At the LDA level, Sc4InGa [#187] (remark: doubtful) shows a density of electronic states g(E) within roughly 0.4 eV on either side of the Fermi level of 1.087 states/eV per atom.
According to PBE, Bi incorporated on the Ti sublattice (Bi_Ti) (site 1 of 2) in ZrTi4N5 [#71] (12.5% Bi doping) has a density of electronic states g(E) within roughly 0.4 eV on either side of the Fermi level of 0.438 states/eV per atom.
At the PBE level, Pt incorporated on the Co sublattice (Pt_Co) in cubic Laves phase TaCo2 (site fraction 1/16) shows a density of electronic states g(E) within roughly 0.4 eV on either side of the Fermi level of 1.413 states/eV per atom, a spin polarization P close to the Fermi level of -14.14 % and a largest atomic spin magnetic moment of 0.407 μB.
At the WC level, Mo3Al3SiGe2 [C2] shows a density of electronic states g(E) within roughly 0.4 eV on either side of the Fermi level of 0.467 states/eV per atom.
At the r2SCAN level, Sn incorporated on the Ti sublattice (Sn_Ti) in VTiCN [#160] (25% Sn doping) shows a density of electronic states g(E) within roughly 0.4 eV on either side of the Fermi level of 0.471 states/eV per atom.
At the rSCAN level, Ti3Ta2Ru5 [P2/m] shows a density of electronic states g(E) within roughly 0.4 eV on either side of the Fermi level of 0.886 states/eV per atom.
According to RPBE, NbMoCN [#156] has a density of electronic states g(E) within roughly 0.4 eV on either side of the Fermi level of 0.353 states/eV per atom.
At the r2SCAN level, Sn incorporated on the Ge sublattice (Sn_Ge) in WGe2 [#139] (site fraction 1/18) shows a density of electronic states g(E) within roughly 0.4 eV on either side of the Fermi level of 0.228 states/eV per atom.
At the LDA level, TaWS4 [#164] shows a density of electronic states g(E) within roughly 0.4 eV on either side of the Fermi level of 0.322 states/eV per atom.
At the LAK level, Ta2NbCN2 [#38] shows a density of electronic states g(E) within roughly 0.4 eV on either side of the Fermi level of 0.212 states/eV per atom.
According to PBEsol, Ag incorporated on the Rh sublattice (Ag_Rh) in AlRhCo2 [#47] (12.5% Ag doping) has a density of electronic states g(E) within roughly 0.4 eV on either side of the Fermi level of 1.324 states/eV per atom, a spin polarization P close to the Fermi level of -36.75 %, a net spin magnetization integrated over the cell of 19.74 μB and a largest atomic spin magnetic moment of 1.086 μB.
According to r2SCAN, Sn2Ge3Si7 [#156] has a density of electronic states g(E) within roughly 0.4 eV on either side of the Fermi level of 0.088 states/eV per atom.
According to PBEsol, AuCu3Sn4 [#164] has a density of electronic states g(E) within roughly 0.4 eV on either side of the Fermi level of 0.330 states/eV per atom.
According to PBEsol, S incorporated on the C sublattice (S_C) (next to 6 Hf) in Hf2Ta3C5 [#12] (site fraction 1/15) has a density of electronic states g(E) within roughly 0.4 eV on either side of the Fermi level of 0.269 states/eV per atom.
According to PBEsol, In incorporated on the Ge sublattice (In_Ge) (site 2 of 2) in CaGe2 [#186] (site fraction 1/16) has a density of electronic states g(E) within roughly 0.4 eV on either side of the Fermi level of 0.122 states/eV per atom.
At the LDA level, a neutral vacant Fe site (Va_Fe) in FeN [#119] (+2.4% biaxial strain in the (001) plane, 32-atom supercell) shows a density of electronic states g(E) within roughly 0.4 eV on either side of the Fermi level of 0.516 states/eV per atom.
According to r2SCAN+SOC, H incorporated on the O sublattice (H_O) (next to 2 Nb) in SrTaNb2O6 [#38] (site fraction 1/18) (remark: doubtful: the average over energy may be far from the value at the Fermi level itself, and can even change the other way) has a density of electronic states g(E) within roughly 0.4 eV on either side of the Fermi level of 0.332 states/eV per atom.
According to revTPSS, a neutral Hf interstitial (Hf_i) in HfZr4C2N3 [#12] (30 atoms/cell) has a density of electronic states g(E) within roughly 0.4 eV on either side of the Fermi level of 0.292 states/eV per atom.
According to PBE, K incorporated on the Cs sublattice (K_Cs) in CsOs2O6 [#141] (site fraction 1/4) has a density of electronic states g(E) within roughly 0.4 eV on either side of the Fermi level of 0.605 states/eV per atom.
At the r2SCAN+SOC level, Bi substituting for Nb in NbWO4 [P-6m2] (1 in 4) shows a density of electronic states g(E) within roughly 0.4 eV on either side of the Fermi level of 0.068 states/eV per atom.
According to LDA, Ga substituting for Ge in Pt2GeSi [Pmc21] (1 in 8) has a density of electronic states g(E) within roughly 0.4 eV on either side of the Fermi level of 0.244 states/eV per atom.
According to r2SCAN, a neutral vacant As site (Va_As) in ThCr2Si2-type BaRh2As2 [#139] (25 atoms/cell) has a density of electronic states g(E) within roughly 0.4 eV on either side of the Fermi level of 0.506 states/eV per atom.
According to PBEsol, Co incorporated on the Ru sublattice (Co_Ru) (next to 4 Al and 4 Ti) in TiTaRu2Al2 [#25] (25% Co doping) has a density of electronic states g(E) within roughly 0.4 eV on either side of the Fermi level of 0.590 states/eV per atom.
According to r2SCAN+rVV10, Hf substituting for Ti in Ti2CS [P63/mmc] (1 in 16) has a density of electronic states g(E) within roughly 0.4 eV on either side of the Fermi level of 0.303 states/eV per atom.